DFT-r2SCAN gives the (10-1) surface of KAgHfTe3 (space group P21/m) a surface energy of 0.23 J/m².

linear response in r2SCAN predicts that ScZrN (space group P-6m2) has an electron-phonon coupling λ of 0.32.

DFT-PBEsol predicts that monoclinic Ag1 Bi1 Pd3 (11-3) (space group P2_1/m, monoclinic) has a surface energy of 1.18 J/m².

r2SCAN+U gives orthorhombic O4 Ti1 V1 (space group C222_1, orthorhombic) a formation energy of -2.85 eV per atom.